rev-vdW-DF2 run on ordered WSe1.5Te0.5 [P3m1], Nb_W (next to 6 Se), 1 in 8 finished: calculated maximum gap around the Fermi energy = 0.660 eV, calculated energy of the lowest unoccupied state relative to the highest occupied state = 0.000 eV
DFT (LDA) run on L11 NiCu [R-3m], (11-20) surface, 6.2 Å film finished: near-Fermi-level density of states (DOS, window half-width ≈ 0.2 eV) = 1.225 states/eV per atom